Computed values

r2SCAN+rVV10 run on iPrOH adsorbed on bare monoclinic HfO2(001), coverage 0.95 per nm², intact (remark: the surface is metastable, as it has a lower form; at best metastable, as a reacted form is lower in r2SCAN+rVV10; a bond of the surface opens) finished: shortest bond from adsorbate O to surface Hf = 2.17 Å, shortest hydrogen bond (O-H···O, from the adsorbate's H to the acceptor) = 1.58 Å, largest change in O-H bond length on adsorption = 0.072 Å, largest change in C-O bond length on adsorption = 0.043 Å